* PtS(101) on Rb$_{2}$PaF$_{7}$(20$\bar{1}$): r²SCAN+rVV10 work of separation 0.647 J/m², shortest distance across 2.13 Å, interface dipole 0.950 eV
* WTe$_{2}$(001) on a LaSb$_{5}$O$_{12}$(10$\bar{1}$1) substrate: r²SCAN+rVV10 with HSE06 band edges (remark: this method failed a lab check: a barrier's change between two metals on one substrate) electron barrier 3.12 eV, hole barrier 1.59 eV
* P63/mmc Os(0001) on P63/mmc Ta2GaC(0001): r²SCAN+rVV10 work of separation 6.36 J/m², shortest distance across 2.59 Å, contact potential 0.434 eV
* Ru(10$\bar{1}$0) on a KN$_{3}$(112) substrate: r²SCAN+rVV10 with HSE06 band edges (remark: this method failed a lab check: a barrier's change between two metals on one substrate) electron barrier 2.20 eV, hole barrier 3.32 eV
* TiRu(110) on BaSb$_{2}$O$_{6}$(10$\bar{1}$1): r²SCAN+rVV10 shortest distance across 1.90 Å, interface dipole 0.280 eV
* orthorhombic ZnSiN2 [Pna21]: HSE06 with spin-orbit coupling where it matters, averaged at 300 K, over all directions mean hole mass in HSE06 1.30 mₑ
* trigonal SiO$_{2}$(10$\bar{1}$0)/CuInSe$_{2}$(101) heterojunction: r²SCAN+rVV10 with HSE06 band edges valence offset (film less substrate) -3.50 eV, conduction offset (film less substrate) 3.63 eV
* Ag(001)–N-terminated tungsten carbide-structured TaN(0001) interface: r²SCAN+rVV10 work of separation 1.88 J/m², work of adhesion (at most twice the metal's surface energy) 1.88 J/m², contact angle 63.0 degrees, spacing 2.00 Å
* monoclinic Zr$_{3}$TiN [P2$_{1}$/m]: r2SCAN meta-GGA bulk modulus 126 GPa
* SrO(100)/AlP(100) heterojunction: r²SCAN+rVV10 with HSE06 band edges valence offset (film less substrate) -2.35 eV, conduction offset (film less substrate) 0.157 eV
* Cd$_{3}$Ti deposited on a-HfO$_{2}$: r2SCAN meta-GGA (remark: a learned potential made the glass; this method failed a lab check: effective work function on HfO₂) effective work function 3.57 eV
* GdTaO$_{4}$(11$\bar{1}$) on TaON(111): r²SCAN+rVV10 work of separation 2.26 J/m², shortest distance across 1.99 Å, interface dipole -0.620 eV
* 1L HfS$_{2}$ in contact with Al(111): r²SCAN+rVV10 unrelaxed work of separation 0.508 J/m², spacing 2.83 Å, work function of the contact 4.11 eV, change of vacuum level on adding the sheet 0.981 eV
* TlSbTe$_{2}$(01$\bar{1}$2)/RbSmS$_{2}$(10$\bar{1}$4) heterojunction: r²SCAN+rVV10 with HSE06 band edges (remark: 4f levels left out) valence offset (film less substrate) 1.37 eV, conduction offset (film less substrate) -1.60 eV
* HoHg(100) on a RbAlF$_{4}$(001) substrate: r²SCAN+rVV10 with HSE06 band edges (remark: this method failed a lab check: a barrier's change between two metals on one substrate; 4f levels left out) electron barrier 5.73 eV, hole barrier 3.93 eV
* CuAl$_{2}$(101) on RbF(100): r²SCAN+rVV10 shortest distance across 1.80 Å, interface dipole 3.68 eV